First-principles data

formula  method  remark  thermochemical threshold at 0 K [eV]
gas-phase dissociative electron attachment e⁻ + SbCl2(NMe2) → SbCl2⁻ + NMe2  B2GP-PLYP-D3(BJ)//ωB97X-D3(BJ)  not checked against measurements; a ground state's spin is unsure  0.62
gas-phase dissociative electron attachment e⁻ + AlCl(NEt2) → AlCl + NEt2⁻  ωB97M-V//ωB97X-D3(BJ)  not checked against measurements  0.98
AsF₂⁻ formation by electron attachment to gas-phase AsOF₂ with loss of a neutral oxygen atom  PBE0-D3(BJ)//ωB97X-D3(BJ)  not checked against measurements  2.29
the gas-phase dissociative electron attachment e⁻ + SnH2Ph → SnHPh⁻ + H  PBE0-D3(BJ)//ωB97X-D3(BJ)  not checked against measurements  0.64